Calculated properties

1. TiIr in #65: r²SCAN longest distance from Ir to its first shell of neighbours 3.078 Å
2. PrIrPt in #74, under uniaxial strain of -1% in the [100] direction: GGA-PBEsol longest distance from Ir to its first shell of neighbours 2.697 Å, mean transverse strain 0.300 %